First-principles data

bare MgO(100), reaction TiCl4 → TiCl3* + Cl* (dissociative adsorption), 1.41 nm² cell | rev-vdW-DF2//r²SCAN+rVV10 (remark: not checked against measurements) | adsorption energy before reaction (negative if bound): -1.89 eV | ΔE_rxn from the separated reactants to the product, at the most favourable site found: -0.16 eV
bare Ge(111), with adatoms and rest atoms (2×2), etch step XeF2(g) → 2 F (each on 1 Ge) + Xe (near the surface, with no covalent bond to it) (XeF2 breaking its Xe-F bond), A_cell = 1.66 nm² | RPBE//r²SCAN+rVV10 (remark: not checked against measurements) | reactant adsorption energy (negative if bound): 0.16 eV | reaction energy from separated reactants to product: -4.40 eV
InF3(01-12), ligand transfer F* + SnCl4 → Cl* + SnFCl3, which hands Cl to a top In atom (originally bonded to 6 F), 1.17 nm² cell | RPBE//r²SCAN+rVV10 (remark: not checked against measurements) | adsorption energy before reaction (negative if bound): 0.33 eV | energy of the separated products relative to the separated reactants: 0.09 eV | energy change from the separated reactants to the products as adsorbed, desorption not included: 0.39 eV | desorption energy of the product molecule: -0.31 eV
bare (110) surface of rutile GeO2, etch step NF3(g) → F (on 1 Ge) + NF2 (on 1 O) (NF3 breaking its N-F bond), A_cell = 1.07 nm² | RPBE//r²SCAN+rVV10 (remark: not checked against measurements; sensitive to the slab's thickness) | reactant adsorption energy (negative if bound): 0.27 eV | reaction energy from separated reactants to product: -0.74 eV